KAuC [Cmcm] | r²SCAN | shear modulus G 22 GPa | Young modulus 54 GPa
TaMnSb [F-43m] | r²SCAN | shear modulus G 79 GPa | Young modulus 200 GPa
Ca₂AlPCl₄ [P3̄m1] | r²SCAN | shear modulus G 10 GPa | Young modulus 25 GPa
Cd₃SnTe₅ [P1] | r2SCAN+rVV10 | shear modulus G 14 GPa | Young modulus 35 GPa
Y₂V₂Si₃O₁₂ [I4̄2d] | r2SCAN+U+rVV10 | shear modulus G 65 GPa | Young modulus 172 GPa
Sr₃AsBr₃ [Pm3̄m] | r²SCAN | shear modulus G 21 GPa | Young modulus 52 GPa
RbGd₂H₂S₂ [P6₃/mmc] | r²SCAN | shear modulus G 32 GPa | Young modulus 80 GPa
Ba₂Zr₂Al₇Bi [P3̄m1] | GGA-PBEsol | shear modulus G 31 GPa | Young modulus 75 GPa
SrCuZnGaS₄ [I4̄] | r²SCAN | shear modulus G 19 GPa | Young modulus 52 GPa
olivine-type Mg₂GeS₄ | r²SCAN | shear modulus G 32 GPa | Young modulus 81 GPa
TiFe24Zn7 [Cm] | r²SCAN | shear modulus G 51 GPa | Young modulus 138 GPa
Sc₄GaS₂ [Cmcm] | r²SCAN | shear modulus G 49 GPa | Young modulus 125 GPa
Ta2CS2 [P3m1] | r2SCAN+rVV10 | shear modulus G 58 GPa | Young modulus 140 GPa
cobalt monophosphide [P2₁/c] | r²SCAN | shear modulus G 108 GPa | Young modulus 274 GPa
Sc₂FeCo₅B₂ [P4/mbm] | r²SCAN | shear modulus G 124 GPa | Young modulus 306 GPa
Zn19Hf20N40 [Cm] | r²SCAN | shear modulus G 86 GPa | Young modulus 224 GPa